According to r2SCAN+rVV10, a surface Si atom (bonded to 2 Si, and to C and Ga of the adsorbate; 1.2 Å below the adsorbate-free surface's top heavy atom) beside reacted GaMe3 (split into C2H6Ga (on Si) and CH3 (on Si)) on Si(100)-(2×1) with two F atoms per dimer, one at each end (coverage 0.85 per nm²) (remark: other products may be lower) has a d(Si–Si) of 2.36 angstrom, a Si–C(ads) bond length of 1.89 angstrom and a Si–Ga(ads) bond length of 2.43 angstrom.